Computed values

the reaction Ru(OH)* + H* → Ru* + H2O* on Al-terminated RuAl(100)
functional: rev-vdW-DF2
remark: a lower path, on which other bonds change too, may exist
TS Ru···O distance (bond cleavage): 3.30 Å
transition-state O–H distance for the bond being formed: 1.28 Å
modulus of the imaginary harmonic frequency of the transition structure on a rigid slab: 1280 1/cm
transition-state net Bader charge of the adsorbate: -2.54 e
E_ZPE(TS) − E_ZPE(IS): -0.03 eV

InP, Nb_In, neutral, 2 unpaired electrons, 1e20 defects/cm³
functional: HSE06 (partly with r²SCAN force constants) + T-matrix and Boltzmann transport
remark: the same calculation in r2SCAN missed its lab check; leaves out scattering by the defect's spin or reorientation; from a small supercell, whose images affect the defect strongly
average inverse relaxation time for phonon-defect scattering at 0.5 THz: 0.017 ns⁻¹
average inverse relaxation time for phonon-defect scattering at 1 THz: 0.39 ns⁻¹
average inverse relaxation time for phonon-defect scattering at 1.5 THz: 3.1 ns⁻¹
average inverse relaxation time for phonon-defect scattering at 2 THz: 17 ns⁻¹
average inverse relaxation time for phonon-defect scattering at 3 THz: 23 ns⁻¹

rutile (TiO2), Cu_Ti, charge -2, spin 1/2, about C2h symmetry, nucleus: Cu with 6 O at 1.97 to 2.10 Å, part of the defect and with the most spin
functional: HSE06 hybrid DFT
remark: not checked against measurements
copper-63 quadrupolar coupling constant: -136 MHz
η: 0.53

non-crystalline Al2O3 with 7.2 surface OH groups per square nanometer, (tert-butyl)(dimethylamino)dimethylsilane adsorbed, 1.11 nm² cell, gas at 10 Pa
functional: transition-state theory on ωB97M-V//r²SCAN+rVV10
remark: not checked against measurements; one patch of a glass that a learned potential made; the slab has a lower form
log10(equilibrium coverage) of the molecularly adsorbed species at 250 °C, as a fraction of sites and with reactions neglected: -5.2

gas-phase dissociative electron attachment e⁻ + NEt2 → CH3CH2NCH2 + CH3⁻, parent molecule: diethylaminyl radical
functional: PBE0-D3(BJ)//ωB97X-D3(BJ)
remark: not checked against measurements
0 K thermochemical threshold energy: 1.25 eV

amorphous In-Ga-Zn oxide (In:Ga:Zn = 1:3:2), O atom (bonded to 2 Ga and 1 Zn at 1.85 to 2.00 Å), defect-free, quenched sample 7
functional: r²SCAN with semicore states
remark: such values missed their lab check; a learned potential made the glass
nuclear quadrupole coupling constant C_Q of ¹⁷O: 6.08 MHz

gas-phase dissociative electron attachment e⁻ + ZrF(NMe2)2 → ZrF(NMe2)⁻ + NMe2
functional: PBE0-D3(BJ)//ωB97X-D3(BJ)
remark: not checked against measurements
0 K thermochemical threshold energy: 3.35 eV

Zr5Ni4Al (P4/m), r2SCAN structure
functional: r²SCAN + Boltzmann transport with a constant mean free path
remark: this method missed its lab check
ordinary RH at 295 K (H ∥ a, low-field limit, negative if electron-like): 5.52 ×10⁻¹⁰ m³/C
295 K low-field ordinary Hall coefficient (B along c, electrons negative, holes positive): 1.38 ×10⁻¹⁰ m³/C
ordinary Hall coefficient R0 in the weak-field limit at 295 K, averaged over directions (negative for electron-like carriers): 4.14 ×10⁻¹⁰ m³/C